Simulation summary

Within r²SCAN, a (0001) slab of hexagonal lanthanum cobalt boride (LaCo4B) [#191] (terminated by LaCo2 over 3 Co) is found to have an electron work function of 3.1 eV.